First-principles data

r²SCAN run on Co2Fe4O9 (P-3c1) finished: largest atomic moment = 3.70 μB, magnetisation = 0.00 T, lead of parallel spins over the best other order = -264 meV per magnetic atom
r²SCAN+U run on Cu3NiO5 (P-1) finished: largest atomic moment = 1.50 μB, magnetisation = 0.00 T, size of the spin polarisation at Fermi level = 0.00 %, lead of parallel spins over the best other order = -9 meV per magnetic atom
r²SCAN run on Fe6GaB2 (Immm) finished: largest atomic moment = 2.64 μB, magnetisation = 1.79 T, size of the spin polarisation at Fermi level = 34 %, lead of parallel spins over the best other order = 109 meV per magnetic atom
r²SCAN+rVV10 run on K4FeTe3 (P2_1/m) finished: largest atomic moment = 3.31 μB, magnetisation = 0.00 T, lead of parallel spins over the best other order = -6 meV per magnetic atom
r²SCAN+rVV10 run on MoSbS4 (P-1) finished: largest atomic moment = 0.70 μB, magnetisation = 0.00 T, lead of parallel spins over the best other order = -18 meV per magnetic atom
r²SCAN run on YCoHfN3 (Cm) (remark: the magnetic order is undecided) finished: largest atomic moment = 0.92 μB, magnetisation = 0.17 T, size of the spin polarisation at Fermi level = 99 %, lead of parallel spins over the best other order = 2.3 meV per magnetic atom
r²SCAN run on Ni2WAl (Pm-3m) (remark: the magnetic order is undecided) finished: largest atomic moment = 0.13 μB, magnetisation = 0.09 T, size of the spin polarisation at Fermi level = 21 %, lead of parallel spins over the best other order = 1 meV per magnetic atom
r²SCAN run on La2CoSn4 (Amm2) finished: largest atomic moment = 1.32 μB, magnetisation = 0.00 T, size of the spin polarisation at Fermi level = 0.00 %, lead of parallel spins over the best other order = -23 meV per magnetic atom
r²SCAN run on LaTaCuSi (P4/nmm) (remark: the magnetic order is undecided) finished: largest atomic moment = 0.20 μB, magnetisation = 0.00 T, size of the spin polarisation at Fermi level = 0.00 %, lead of parallel spins over the best other order = -1 meV per magnetic atom
r²SCAN run on CoInO3 (Cmcm) (remark: the magnetic order is undecided) finished: largest atomic moment = 2.54 μB, magnetisation = 0.00 T
r²SCAN run on FeAgAl2 (P4/nmm) finished: largest atomic moment = 1.08 μB, magnetisation = 0.00 T, size of the spin polarisation at Fermi level = 0.00 %, lead of parallel spins over the best other order = -16 meV per magnetic atom
r²SCAN run on Co2Rh4Be3Al2 (R-3m) finished: largest atomic moment = 1.94 μB, magnetisation = 0.00 T, size of the spin polarisation at Fermi level = 0.00 %, lead of parallel spins over the best other order = -18 meV per magnetic atom